r2SCAN+rVV10 run on Si(001)-2×1 with all other surface sites capped by H, band of the antisymmetric C-H stretch of CH3 bonded to Ge (2 modes per cell) at the reacting site after the step SiH3CH3(g) → SiH3* + CH3* (at neighbouring atoms of two dimers in one row (bare Ge and bare Ge)), 2.4 nm² cell (remark: the product may have lower forms) finished: harmonic band position averaged over modes with intensities as weights = 3129 cm-1, Morse-estimated fundamental ν_01 = 3002 cm-1, harmonic vibrational frequency upon H-to-D isotopic substitution = 2318 cm-1
r2SCAN+rVV10 run on α-cristobalite SiO2(101) with 4.9 single silanols per nm², band of the Si-O stretch of O bonded to Ru and Si (mixed with the motion of the slab's own bonds; one mode per cell) at the reacting site after the step O-H* + RuCp2 → O-Ru(C5H5)* + CpH, 1.6 nm² cell (remark: such values missed their lab check in r2SCAN+rVV10; the product may have lower forms) finished: harmonic frequency = 1016 cm-1, harmonic vibrational frequency upon H-to-D isotopic substitution = 1014 cm-1